First-principles data

orthorhombic HfO2(001) slab [Pbca], 15.3 Å film by PET-MAD-S 1.6 (machine-learned potential) -> surface energy per unit area 1.87 J/m²
rhombohedral ZrVN2(10-10) slab [R-3m], 4.5 Å film by PET-MAD-S 1.6 (machine-learned potential) -> surface energy per unit area 2.36 J/m²
high-temperature LaIr2Si2(100) slab, 4.2 Å film by PET-OMat-S (machine-learned potential) -> surface energy per unit area 1.41 J/m²
orthorhombic CsI3(001) slab [Pnma], 10.5 Å film by MACE-MPA-0 (machine-learned potential) -> surface energy per unit area 0.07 J/m²
trigonal NbSi2C3(11-20) slab [P3m1], 7.9 Å film by LDA (remark: doubtful: it includes the strain energy of another functional's geometry) -> surface energy per unit area 2.44 J/m²
rutile TiO2(100) slab [P42/mnm], 4.6 Å film by PBE -> surface energy per unit area 0.55 J/m²; vs experiment: TiO2 (rutile, P42/mnm): mean surface energy 2.2 J/m² (surface enthalpy)
rhombohedral Cd5SSe2Te2(11-20) slab [R3m], 8.9 Å film by PBEsol (remark: doubtful: it includes the strain energy of another functional's geometry) -> surface energy per unit area 0.26 J/m²
orthorhombic PtSi(100) slab, 5.6 Å film by LDA (remark: doubtful: it includes the strain energy of another functional's geometry) -> surface energy per unit area 1.85 J/m²
hexagonal TaP(11-20) slab [P-6m2], 6.6 Å film by r2SCAN (remark: doubtful: it includes the strain energy of another functional's geometry) -> surface energy per unit area 2.66 J/m²
C49 TiSi2 [Cmcm], (001) surface, 8.9 Å film by PET-OMAD-S (machine-learned potential) -> surface energy per unit area 1.86 J/m²
cubic NaAsF6(001) slab [Fm-3m], 12.1 Å film by PBEsol+D3 -> surface energy per unit area 0.17 J/m²
orthorhombic FePtNi2(110) slab [Pmmm], 6.4 Å film by PET-OMat-S (machine-learned potential) -> surface energy per unit area 1.81 J/m²
MgZn2O3 [Imm2], (010) surface, 9.7 Å film by MACE-MPA-0+D3(BJ) (machine-learned potential) -> surface energy per unit area 1.27 J/m²
hexagonal TiWN2(11-20) slab [P-6m2], 8.5 Å film by MACE-MPA-0 (machine-learned potential) -> surface energy per unit area 2.05 J/m²
trigonal Sr2PH(11-20) slab [P3m1], 4.4 Å film by PBEsol -> surface energy per unit area 0.55 J/m²
monoclinic Nb5V2(100) slab [C2/m], 4.6 Å film by PBEsol -> surface energy per unit area 2.50 J/m²
orthorhombic TiSiO4(010) slab [Pmn21], 9.0 Å film by PBE -> surface energy per unit area 0.55 J/m²
fcc Ti(110) slab, 7.2 Å film by PBEsol -> surface energy per unit area 2.09 J/m²; vs experiment: Ti (P63/mmc): mean surface energy 1.7 J/m²
rhombohedral HfNbCN(11-20) slab [R3m], 6.3 Å film by MACE-MPA-0 (machine-learned potential) -> surface energy per unit area 2.55 J/m²
BAlN2 [P3m1], (11-20) surface, 8.6 Å film by PBEsol -> surface energy per unit area 1.02 J/m²
Ti2SiSn [Pmn21], (100) surface, 7.6 Å film by PET-MAD-S 1.6 (machine-learned potential) -> surface energy per unit area 1.54 J/m²
orthorhombic HfTiO4(100) slab [Pmn21], 7.8 Å film by PBEsol -> surface energy per unit area 0.53 J/m²
rhombohedral CdZnSe2(11-20) slab [R3m], 8.3 Å film by PBEsol -> surface energy per unit area 0.32 J/m²
monoclinic Ba2LaNbO6(010) slab [C2/m], 12.3 Å film by SevenNet-l3i5+D3(BJ) (machine-learned potential) -> surface energy per unit area 1.16 J/m²
orthorhombic FeCo3(110) slab [Pmmm], 6.0 Å film by MACE-MPA-0 (machine-learned potential) -> surface energy per unit area 2.13 J/m²
ZrTiO4 [P2/c], (001) surface, 5.1 Å film by WC (remark: doubtful: it includes the strain energy of another functional's geometry) -> surface energy per unit area 1.17 J/m²
SrC2-I(110) slab, 8.7 Å film by PBE -> surface energy per unit area 0.34 J/m²
InGa2Al2Sb5 [R3m], (11-20) surface, 6.6 Å film by PET-OMAD-S (machine-learned potential) -> surface energy per unit area 0.53 J/m²
TiSi [Cmmm], (100) surface, 7.3 Å film by LDA (remark: doubtful: it includes the strain energy of another functional's geometry) -> surface energy per unit area 1.98 J/m²
hexagonal MoPb2(0001) slab [P6422], 12.6 Å film by MACE-MPA-0 (machine-learned potential) (remark: doubtful: the cell's symmetry or starting geometry may have kept it from a lower structure) -> surface energy per unit area 0.44 J/m²
dreyerite (BiVO4), (110) surface plane, 10.3 Å film by PET-OMat-S (machine-learned potential) -> surface energy per unit area 0.47 J/m²
trigonal InGaN2(11-20) slab [P3m1], 10.1 Å film by r²SCAN+D4 (remark: doubtful: it includes the strain energy of another functional's geometry) -> surface energy per unit area 1.61 J/m²